Simulation summary

V3NiRu4 in I4/mmm; r²SCAN; G-modulus: 113 GPa; modulus of elasticity: 297 GPa; Poisson ratio: 0.31; density ρ: 9.79 g/cm³; modulus of hydrostatic compression: 263 GPa; universal anisotropy index (5G_V/G_R + K_V/K_R − 6): 0.12
BaSr2MgSe4 in Cmcm; r²SCAN+rVV10; G-modulus: 20.2 GPa; modulus of elasticity: 52.2 GPa; Poisson ratio: 0.29; density ρ: 4.45 g/cm³; modulus of hydrostatic compression: 42.1 GPa; universal anisotropy index (5G_V/G_R + K_V/K_R − 6): 1.3
BaPd3Ge in Imma; r²SCAN; G-modulus: 26.9 GPa; modulus of elasticity: 73.2 GPa; Poisson ratio: 0.36; density ρ: 8.07 g/cm³; modulus of hydrostatic compression: 84.9 GPa; universal anisotropy index (5G_V/G_R + K_V/K_R − 6): 0.80
YbFe6Ge6 in P6/mmm; r²SCAN; G-modulus: 83.3 GPa; modulus of elasticity: 205 GPa; Poisson ratio: 0.23; density ρ: 8.51 g/cm³; modulus of hydrostatic compression: 127 GPa; universal anisotropy index (5G_V/G_R + K_V/K_R − 6): 0.25
La3Te4Br in Pnma; r²SCAN+rVV10; G-modulus: 29.5 GPa; modulus of elasticity: 75.4 GPa; Poisson ratio: 0.28; density ρ: 6.46 g/cm³; modulus of hydrostatic compression: 56.5 GPa; universal anisotropy index (5G_V/G_R + K_V/K_R − 6): 0.02
Ca2SnO2S2 in C2/m; r²SCAN; G-modulus: 26.8 GPa; modulus of elasticity: 70.8 GPa; Poisson ratio: 0.32; density ρ: 3.86 g/cm³; modulus of hydrostatic compression: 64.5 GPa; universal anisotropy index (5G_V/G_R + K_V/K_R − 6): 2.3
MnPd5Cu4 in P4/mmm; r²SCAN; G-modulus: 51.4 GPa; modulus of elasticity: 140 GPa; Poisson ratio: 0.36; density ρ: 10.3 g/cm³; modulus of hydrostatic compression: 167 GPa; universal anisotropy index (5G_V/G_R + K_V/K_R − 6): 4.9
LaPt6Ga4 in P-6m2; r²SCAN; G-modulus: 45.2 GPa; modulus of elasticity: 125 GPa; Poisson ratio: 0.38; density ρ: 14.3 g/cm³; modulus of hydrostatic compression: 175 GPa; universal anisotropy index (5G_V/G_R + K_V/K_R − 6): 0.01